(11-20) ZrHfSbAs surface [P-3m1, trigonal], thickness t = 3.9 Å
functional: rev-vdW-DF2
work function: 4.74 eV

(100) NbZrN surface [P4/nmm, tetragonal], thickness t = 8.2 Å
functional: r2SCAN+rVV10
work function: 3.30 eV

(001) SnCa2Ba surface [Cmcm, orthorhombic], thickness t = 18.0 Å
functional: HSE03+SOC
work function: 2.42 eV

VW2 [I4/mmm], (001) surface, 9.2 Å film
functional: TM
work function: 4.37 eV